DFT results

Formula, Space group, Case, Method, Remark, Result
monoclinic MoSi4Ta7, "C2, no. 5", middle dopant–dopant configuration, MS0, -, density of states within about 0.4 eV of the Fermi energy 0.602 states/eV per atom
tetragonal MnN2Ni, "I-42d, no. 122", -, MACE-MPA-0 (machine-learned potential), -, lowest zone-centre optic mode frequency (negative when imaginary) 56.31 cm-1
rhombohedral CdMg3S6Zn2, "R3m, no. 160", "point defect Cl(S) (site 5 of 6), 1 in every 18 substituted", r2SCAN+D3(BJ), doubtful: it includes the strain energy of another functional's geometry, substitution energy 1.34 eV
InAl4P2As3, Cm, -, PET-OMat-S (machine-learned potential), -, lowest zone-centre optic mode frequency (negative when imaginary) 66.89 cm-1
monoclinic Cl2O2Pb2Sr, "C2/m, no. 12", "freestanding sheet, 2-layer", HSE, -, effective mass of electrons 0.53 m0
tetragonal Ag18Ca9Cd2Ga16, "I4mm, no. 107", short dopant–dopant distance, r²SCAN, -, a 13.20 angstrom; c 10.78 angstrom; minimum Cd–Cd separation 2.728 angstrom
tetragonal Br4PdTl2, "P4/mmm, no. 123", "point defect V(Br)⁰, 28-atom simulation cell, with respect to the elemental phases", r²SCAN, -, formation enthalpy 2.10 eV
Fe4Cu2AlGa5, I4/mmm, -, GGA-PBEsol, -, E_f -0.14 eV per atom
rhombohedral CoCr2GaO6, "R3, no. 146", "point defect Ge(Co), 1 in every 4 substituted", r²SCAN, "doubtful: the cells may be in different spin or electronic states, so their differences needn't come from the stated change", total spin moment per cell 31 μ_B; maximum atom-resolved spin moment 2.525 μ_B
monoclinic BaO6Sr5(010) surface, "C2/m, no. 12", thickness t = 11.0 Å, HSE, -, surface energy σ 1.26 J/m^2
hexagonal CuNb6P2, "P-62m, no. 189", -, HSE, -, average volume per atom 15.8 Å³ per atom
SbAs3P12, R3m, -, rev-vdW-DF2, -, calculated band-gap energy 0.00 eV
AgAu3In4O8, R-3m, -, GGA-PBEsol, -, Hill shear modulus 35.07 GPa; Hill-averaged Young's modulus 96.64 GPa; elastic stiffness coefficient c11 172.6 GPa; elastic stiffness coefficient c12 78.01 GPa; elastic stiffness coefficient c13 106.5 GPa; elastic stiffness coefficient c33 334.7 GPa
monoclinic BrCl2NbO, "C2, no. 5", "point defect Te(Br), 1 in every 6 substituted", GGA-PBEsol, -, total spin moment per cell 1 μ_B; maximum atom-resolved spin moment 0.906 μ_B
trigonal BrS11Ta6, "P31m, no. 157", short dopant–dopant distance, OFR2, doubtful: it includes the strain energy of another functional's geometry, pair binding energy (negative = bound) 0.134 eV
Y4SnTe4, C2/m, "(010) surface, 4.3 Å film", SCAN+rVV10, -, EA 4.03 eV
monoclinic Mo4Ta4W3, "C2/m, no. 12", "point defect V(W)⁰ (next to 3 Mo, 3 Ta and 2 W), 44-atom simulation cell, with respect to the elemental phases", PET-OMat-S (machine-learned potential), -, formation enthalpy 3.81 eV
triclinic AsPd8V2, "P-1, no. 2", -, r²SCAN, -, density of states within about 0.4 eV of the Fermi energy 0.693 states/eV per atom
MgSn2O5, Cmc21, -, DFT-LDA, doubtful: it includes the strain energy of another functional's geometry, E_f -2.25 eV per atom
trigonal CoSiTi, "P31m, no. 157", "point defect Y(Ti), 1 in every 9 substituted", SCAN+rVV10, doubtful: it includes the strain energy of another functional's geometry, substitution energy 1.48 eV
La2O, P4/mmm, "(110) surface, 12.8 Å film", BLYP, -, density of states within about 0.2 eV of the Fermi energy 0.957 states/eV per atom
trigonal BaInO6Te, "P312, no. 149", -, MACE-MPA-0 (machine-learned potential), -, bulk elastic modulus 64 GPa
Ba2NiB2O6, C2/m, "(100) surface, 12.3 Å film", rMS-RPBEl, -, EA 1.82 eV
Co2Fe3Mn2, -, "(110) thin film, around 11 Å in thickness, indices relative to the ordered structure's axes, outermost Co exchanged for Pd", WC, -, magnetic moment per atom 1.77 μ_B/atom
In2AlAs2Sb, Cm, "(010) surface, 4.3 Å film", HSE12, -, calculated band-gap energy 2.40 eV
orthorhombic CoGeZr(010) surface, "Pnma, no. 62", thickness t = 7.8 Å, WC, -, density of states within about 0.2 eV of the Fermi energy 0.876 states/eV per atom
trigonal Al3Cu2Rh(11-20) surface, "P-3m1, no. 164", thickness t = 8.4 Å, SOGGA, -, E_vac − EF 4.68 eV
monoclinic CuInSTe, "Cc, no. 9", "point defect Br(Te), 1 in every 8 substituted", GGA-PBEsol, -, substitution energy 0.26 eV
Hf3Pt2PdZnIn2, Cm, "neutral Zn interstitial, 27-atom cell, from the pure elements", MACE-MPA-0 (machine-learned potential), -, formation enthalpy 2.32 eV
NbRuNiAl, I-4m2, -, r2SCAN+rVV10, -, E_f -0.47 eV per atom
Y3SnGe3, Cmcm, -, SG4, -, average volume per atom 22.4 Å³ per atom
monoclinic HgISbTe(010) surface, "Cm, no. 8", thickness t = 4.2 Å, rVV10, doubtful: it includes the strain energy of another functional's geometry, surface energy σ 0.32 J/m^2